DFT results

We ran r²SCAN on titanium dioxide (TiO2) (#141) (anatase, shearing (010) planes in the [100] direction, other stresses allowed to relax) (remark: past the first instability in r2SCAN) and found that its d(Ti–O) of the most stretched bond at shear strain γ = 38.5% is 2.094 Å and its d(Ti–O) of the most stretched bond at shear strain γ = 42% is 2.134 Å.